{"compound": "ZnGaON", "space_group": "Pmn21", "method": "r2SCAN, of the electrons alone, at long wavelengths", "birefringence": 0.054, "refractive index n": 2.193}